Simulation summary

With ωB97X-D3(BJ), we obtain for the transition state for the gas-phase silylation reaction AlF₃ + SiH₂Cl₂ → Al(SiHCl₂)F₂ + HF (on the singlet potential energy surface) an absolute value of the imaginary frequency of 263 cm-1, a length of the extra aluminum-chlorine bond connecting the two reaction partners of 2.51 angstrom, an order of the additional aluminum-chlorine bond between the two reacting species from Mayer analysis of 0.38 and a total Hirshfeld charge of the reactant 1 fragment of -0.18 e.

With ωB97X-D3(BJ), we obtain for the transition state of the gas-phase oxidative addition PtCl2(CO) + NH3 → PtH(NH2)Cl2(CO) (singlet path) an absolute value of the imaginary frequency of 786 cm-1, a length of the extra carbon-nitrogen bond connecting the two reaction partners of 3.90 angstrom, an order of the additional carbon-nitrogen bond between the two reacting species from Mayer analysis of 0.15 and a total Hirshfeld charge of the reactant 1 fragment of -0.01 e.

Calculations on the transition state for the gas-phase ligand-exchange reaction RhCl(PF₃)₂ + Al(CH₃)₃ → Rh(CH₃)(PF₃)₂ + Al(CH₃)₂Cl (S = 0 pathway, step 1 of 2) with ωB97X-D3(BJ) yield an absolute value of the imaginary frequency of 44 cm-1, a length of the extra rhodium-aluminum bond connecting the two reaction partners of 2.42 angstrom, an order of the additional rhodium-aluminum bond between the two reacting species from Mayer analysis of 0.52 and a total Hirshfeld charge of the reactant 1 fragment of 0.02 e.

Calculations on the transition state of the gas-phase ligand exchange Ir(hfac)(CO)2 + AlH3 → IrH(CO)2 + AlH2(hfac) (singlet path, step 2 of 2; hfac: hexafluoroacetylacetonate) with ωB97X-D3(BJ) yield an absolute value of the imaginary frequency of 68 cm-1, a length of the extra iridium-aluminum bond connecting the two reaction partners of 2.83 angstrom, an order of the additional iridium-aluminum bond between the two reacting species from Mayer analysis of 0.26 and a total Hirshfeld charge of the reactant 1 fragment of 0.05 e.